Calculated properties

At the r2SCAN meta-GGA level, CrCuGa [P63/mmc] shows a bulk modulus of 117 GPa.